Simulation summary

| Crystal | Space group | Theory | Calculated direct gap Eg,dir [eV] |
|---|---|---|---|
| Ga2InN3 | R3, #146 | r2SCANh | 1.909 |